DFT results

| Formula | Space group | System | Theory | Remark | Result |
|---|---|---|---|---|---|
| SrCd3O4 | Pm-3m | on the lattice of Cd3HgO4 | HSE06 | - | calculated lowest direct bandgap 1.869 eV |
| Hg6S5Se | P3m1 | - | r2SCAN | - | frequency of the lowest Γ-point optical mode (negative values denote imaginary frequencies) 15.43 1/cm |
| InGaB2N3Sb | Cm | - | r2SCAN | without LO-TO splitting | highest-frequency Γ mode without LO–TO splitting 1283 1/cm |
| NaLi2F3 | Immm | - | HSE06 | - | calculated band-gap energy 9.09 eV |